Computed values

r2SCAN predicts that a Zn atom (bonded to 4 O; 3.59 Å from the defect) at an O vacancy holding two H (charge +2; as one H on metal and a hydroxyl; the missing O was bonded to 2 In and 1 Zn; nearest metals Zn at 1.9 Å, In at 2.0 Å, In at 2.0 Å, In at 3.2 Å and Zn at 3.9 Å) in non-crystalline In-Zn oxide of metal composition In:Zn = 1:2 (remark: not checked against measurements; a learned potential made the glass; without the cell's charged background, about 0.2 eV higher per unit of positive charge; with the core hole its sign may differ) has a Zn 1s binding energy shift without final-state effects, relative to the Zn average in the defect-free film of 0.31 eV and an initial-state zinc 1s core-electron binding energy minus that of the same atom without the defect of 0.28 eV.

CCSD(T)//ωB97X-D3(BJ) predicts that the gas-phase ion-pair formation e⁻ + Ti(NMe2)(OH)3 → Ti(OH)3⁻ + NMe2⁺ (rearranged) + e⁻ (remark: not checked against measurements) has a thermodynamic energy threshold E_thr at 0 K of 8.65 eV.

r²SCAN-D4/SMD//B3LYP-D4 predicts that HF-induced splitting of HfF3-OHf(OH)3 (HfO2 model cluster) at its Hf–O bond with H3O⁺ as co-reactant under aqueous conditions (reactants plus 3 explicit H2O, preformed etchant complex conc. 1 M, incoming group attaches to the metal first) (remark: this method missed its lab check; the metal has fewer neighbors than in many solids, so may react far more easily than its film; the metal may hold too few waters; ωB97M-V's barriers on metals are below measured ones; forms with a further bridge, which can be much lower, were left out) has a ΔG‡ at 25 °C (maximum rise in G from the reactants or any prior minimum) of 43.6 kJ mol⁻¹ and a log10 of the pseudo-first-order Eyring rate constant per bond in s⁻¹ at 25 °C and 1 mol/L preassociated etchant of 5.2.

r2SCAN predicts that a substitutional In impurity neighboring a substitutional Pt impurity (In_Si–Pt_Si) in Si (ground-state configuration in each charge state) (remark: the spin is unsure) has a relaxation volume of the defect with charge -1, electron chemical potential at the VBM of 9.4 Å³, a relaxation volume at charge -1, Fermi level at the bottom of the conduction band of 12.2 Å³, a lowest (most negative or least positive) strain derivative of the formation energy among defect orientations, (001) biaxial tension, charge state -1, Fermi level at the valence band maximum of -147 meV/%, a maximum dE_f/dε over defect orientations for biaxial tensile strain in the (001) plane, q = -1, EF at the VBM of -34 meV/%, a lowest slope of formation energy vs. tensile strain among defect orientations, uniaxial stress along [110], charge -1, Fermi level at the valence band maximum of -165 meV/% and a strain coefficient of the formation energy (tension positive) for uniaxial loading along [110] with free lateral relaxation, most positive over orientations, charge -1, Fermi level at EV of 27 meV/%.

HSE06 gives Mg incorporated on the Al sublattice neighboring Y incorporated on the Al sublattice (Mg_Al–Y_Al) in AlN (charge 0, spin 1/2, about Cs symmetry, nucleus: N with 2 Al at 1.87 to 1.88 Å, 1 Mg at 2.12 Å and 1 Y at 2.17 Å, with the most spin) an isotropic part of the nitrogen-14 hyperfine tensor of 23.1 MHz, a ¹⁴N anisotropic hyperfine constant b (A∥ = a + 2b) of 33.6 MHz, a ¹⁴N NQCC of 5.28 MHz, a quadrupole asymmetry parameter of 0.19, a ∫(ρ↑ − ρ↓) dV over the atom's Voronoi cell of 0.714 electrons and a site-projected net spin of s character (PAW sphere) of 0.017 electrons.

r²SCAN+rVV10 gives the ligand transfer F* + Zn(acac)2 → acac* + ZnF(acac), which hands acac to a top Zn atom (originally bonded to 4 F and 1 O) on fluorinated (10-10) facet of wurtzite-phase ZnO carrying 11.9 F per square nanometre (1.34 nm² surface cell) (remark: the surface is metastable, as it has a lower form) a zero-point energy change upon adsorption prior to reaction of 0.01 eV and a zero-point vibrational energy correction to the overall reaction energy, separated reactants to separated products of -0.01 eV.

rev-vdW-DF2 predicts that the elementary step *Rh(CH3C(O)CHC(CH2)O)(acac) → *Rh(acac) + *CH3C(O)CHC(CH2)O over Rh(100) (acac: acetylacetonate) (remark: this method puts whole depositions too far uphill) has a reaction energy at infinite separation of the adsorbed species of -0.23 eV.

r²SCAN molecular dynamics gives one impact of a neutral 25 eV Ar atom on fluorinated (-111) facet of m-HfO2 carrying 18.3 F per nm² (polar angle 0°, incoming line 1.88 Å from F (1.8 Å above top) and 1.18 Å from F (1.2 Å above top), 0 K substrate, depths below the host's highest atom, negative above it) (remark: the total energy wasn't well conserved; one trajectory, not a mean) a total kinetic energy of the slab atoms after 37.9 fs of 11.07 eV, a total kinetic energy of the slab atoms after 71.5 fs of 10.04 eV, a total kinetic energy of the slab atoms after 130.7 fs of 7.88 eV, a total kinetic energy of the slab atoms after 157.1 fs of 8.39 eV, a total kinetic energy of the slab atoms after 184.1 fs of 7.90 eV and a total kinetic energy of the slab atoms after 237.9 fs of 9.03 eV.

harmonic transition-state theory on rev-vdW-DF2 predicts that the reaction Co(iPr-amd)2* → Co(iPr-amd)* + iPr-amd* on Si-terminated CoSi2(111) precovered with 4.0 CH3 per nm² (1.49 nm² cell, iPr-amd: N,N'-diisopropylacetamidinate) (remark: this method missed its lab check on clean surfaces' barriers; the surface itself rearranges; the program warned about an electronic state; a lower path may have been missed; DFT didn't follow the whole path; may be too fast, as any rise to the separated fragments isn't counted) has a 200 °C forward rate constant, log10(k/s⁻¹) of -9.5, a 300 °C forward rate constant, log10(k/s⁻¹) of -6.4, a 400 °C forward rate constant, log10(k/s⁻¹) of -4.2 and a log10 of the probability of reaction per impinging gas molecule at 300 °C, provided the layer does not block it of -14.7.

ωB97X-D3(BJ) gives the reactant complex of the gas-phase addition Mo((CH3)3CN)2Cl2 + NH3 → Mo((CH3)3CNH)((CH3)3CN)(NH2)Cl2 (S = 0) an entropy minus the summed entropies of the isolated reactants, all at 1 bar and 298 K of -147.0 J/(mol K) and a Hirshfeld partial charge summed over the first reactant's atoms of -0.22 e.

RPBE-D3//r²SCAN+rVV10 predicts that Ta(NtBu)(NEt2)3 adsorbed on fluorinated rutile TiO2(110), with 5.2 terminal F and 5.2 bridging F per nm² (adsorbed as the whole molecule, 0.65 per square nanometre) (remark: not checked against measurements; the gap nearly closes, so it's sensitive to the cell and method; depends on the slab's thickness; the surface is metastable, as it has a lower form) has an adsorption energy E_ads (negative = exothermic) of -1.91 eV.

r2SCAN gives an O atom (bonded to 1 In and 2 Ga; 3.23 Å from the defect) at an O vacancy (charge 0; the missing O was bonded to 2 In and 2 Zn; nearest metals In at 1.8 Å, In at 1.9 Å, Zn at 2.0 Å, Zn at 2.6 Å and Ga at 3.7 Å) in amorphous In-Ga-Zn oxide (In:Ga:Zn = 5:1:6) (remark: not checked against measurements; a learned potential made the glass; with the core hole its sign may differ) an O 1s binding energy shift without final-state effects, relative to the O average in the defect-free film of 0.83 eV and an initial-state oxygen 1s core-electron binding energy minus that of the same atom without the defect of -0.05 eV.

r2SCAN predicts that Ga incorporated on the Hf sublattice neighboring Ta incorporated on the Hf sublattice (Ga_Hf–Ta_Hf) in HfZrO4 in #7 (ordered alloy, lowest-energy configuration for each charge state) (remark: not checked against measurements) has a relaxation volume of the defect with charge -1, electron chemical potential at the VBM of -1.5 Å³ and a relaxation volume at charge -1, Fermi level at the bottom of the conduction band of -3.6 Å³.

r²SCAN ΔSCF on r²SCAN+rVV10 geometries predicts that an O atom (in C2H7O3Si; bonded to C and Si; accepting an H bond from O) of the adsorbed product of the step O-Si(OMe)3* + H2O → O-Si(OH)(OMe)2* + MeOH (earlier: Si(OMe)4 binds at O-H and loses OMe as MeOH) on a-SiO2 with OH coverage of 4.1 nm⁻² (adsorbed at an areal density of 0.69/nm²) (remark: not checked against measurements; one small patch, and a learned potential made the glass; the surface is metastable, as it has a lower form; the product may have lower forms) has a core-level O 1s binding-energy shift (relative to O bonded to C and Si in gaseous Si(OMe)4) of 0.35 eV, an initial-state part of the O 1s shift (relative to O bonded to C and Si in gaseous Si(OMe)4) of 1.07 eV and a final-state (screening) part of the O 1s shift (relative to O bonded to C and Si in gaseous Si(OMe)4) of -0.72 eV.

HSE06 predicts that As on Ga's site near the interface of HfO2 on GaAs(110) (1.1 Å into the GaAs from interface 2, the lower (110) face of GaAs against HfO2, at a site bonded to 3 As + 1 O) (remark: one site in one model; one charge is only metastable; this method missed its lab check; includes rebonding) has a vertical charge transition level above the GaAs VBM (charge +1 → 0) of 0.37 eV, a lattice relaxation energy following the vertical +1 → 0 transition of 0.48 eV and a mass-weighted displacement ΔQ between charge states +1 and 0 of 13.3 amu^½ Å.

HSE06 on r²SCAN geometries predicts that a Ga atom (bonded to 4 O; 2.07 Å from the defect) at an O vacancy (charge +2; the missing O was bonded to 2 Ga and 1 Zn; nearest metals Ga at 2.0 Å, Ga at 2.1 Å, Zn at 2.5 Å, Ga at 3.3 Å and Ga at 3.4 Å) in non-crystalline Ga-Zn oxide of metal composition Ga:Zn = 1:1 (remark: such values missed their lab check; a learned potential made the glass) has a C_Q(⁷¹Ga) of -19.4 MHz.

RPBE + transition-state theory with r²SCAN vibrations predicts that the W adatom on Si/W-terminated C11b WSi2(103) (ideal cut) (remark: the same calculation in r2SCAN missed its lab check on pure metals' adatoms; its lowest form is W on Si's site plus Si adatom; this ideal face wouldn't be stable in equilibrium) has a log₁₀(D∥ / cm² s⁻¹) of the defect at 300 °C, parallel to [010] of -6.9.

ωB97M-V//ωB97X-D3(BJ) gives the formation of IrH(CO)2 and GeH3OC(CH3)(CHC(CH3)(O)) from Ir(acac)(CO)2 and GeH4 via gas-phase ligand exchange (acac: acetylacetonate) (remark: not checked against measurements) a 298 K reaction enthalpy of 201.4 kJ mol⁻¹, a ΔrG(100 °C, 1 bar) of 176.9 kJ mol⁻¹, a ΔrG(200 °C, 1 bar) of 169.8 kJ mol⁻¹, a ΔrG(300 °C, 1 bar) of 162.7 kJ mol⁻¹ and a ΔrG(400 °C, 1 bar) of 155.4 kJ mol⁻¹.

LAK with a full core hole on r²SCAN geometries gives an O atom (of a hydroxyl; neighbours Ga at 1.87 Å (which has 4 O), Ga at 1.99 Å (5 O); H at 0.969 Å; 0.97 Å from the defect) at interstitial H (charge +1; as a hydroxyl; nearest metals Ga at 2.4 Å, Ga at 2.5 Å, Ga at 2.6 Å, Ga at 3.0 Å and Ga at 3.4 Å) in non-crystalline In-Ga oxide of metal composition In:Ga = 1:5 (remark: such values missed their lab check; a learned potential made the glass) a ΔE_onset (O K-edge XAS, relative to the same atom without the defect) of 1.38 eV and an O K-edge absorption centroid shift relative to the same atom without the defect of 0.62 eV.

HISS predicts that near-interface Al_Si in the Si4O5N2/Si(001) system (1.5 Å into the amorphous Si4O5N2 from interface 2, at a site bonded to 1 N + 3 O, Fermi level at the VBM of Si, against fcc Al and Si) (remark: one site in one model; a hybrid's energy for a metal is a doubtful reference; not checked against measurements) has a formation energy for a defect charge of -1 of 0.94 eV.

PBEsol ΔSCF on HSE06 geometries predicts that a Ge atom (bonded to 4 O at 1.65 to 1.81 Å; 1.7 Å from the defect's centre; 4.2 Å into the amorphous GeO2 from the interface) at an O dangling bond (backed by one Ge) (charge -1; 5.1 Å into the amorphous GeO2 from the interface) in a stack of Ge(001) with an overlayer of GeO2 (remark: atoms' shifts narrowly missed their lab check; one small model of the interface; includes this model's interface dipole) has a Ge 2p core-level binding-energy shift ΔEB from the average peak position inside the pristine germanium of 0.16 eV, an initial-state contribution to the Ge 2p core-level shift relative to the mean line position inside the defect-free Ge of -1.74 eV and a Ge 2p final-state shift, referenced to the mean peak position in the interior of the pristine Ge of 1.90 eV.

HSE06 on r²SCAN geometries predicts that an O atom (bonded to 2 Ga and 2 Zn; 2.71 Å from the defect) at interstitial H (charge -1; as H on metal; nearest metals Ga at 1.6 Å, Zn at 2.5 Å, Zn at 3.0 Å, Zn at 3.1 Å and Zn at 3.2 Å) in amorphous Ga-Zn oxide (Ga:Zn = 2:1) (remark: such values missed their lab check; a learned potential made the glass; usually not the lowest form at this charge) has a nuclear quadrupole coupling constant C_Q of ¹⁷O of 2.78 MHz.

PBE0-D3(BJ)/SMD//B3LYP-D4 predicts that HF2⁻-mediated Si–N bond breaking in the SiF3-N(SiH3)2 cluster model of silicon nitride in water (1 additional explicit water molecule(s), etchant 1 mol/L, associative pathway) (remark: this method missed its lab check; the change with temperature is unreliable; with so few waters the barrier may be far off; ωB97M-V's Si-N barriers are far below those from measured etch rates) has a log10 of the Eyring rate constant per bond (s⁻¹) at 80 °C and 1 M etchant of 5.2.

binary-encounter-Bethe (BEB) theory on G0W0 levels//ωB97X-D3(BJ) predicts that gaseous RuBr2 (name: ruthenium dibromide) (remark: not checked against measurements) has an electron-impact TICS at 70 eV of 14.2 Å², an electron-impact TICS at 100 eV of 13.4 Å², an electron-impact TICS at 200 eV of 10.3 Å², an electron-impact TICS at 500 eV of 5.95 Å² and an electron-impact TICS at 1000 eV of 3.58 Å².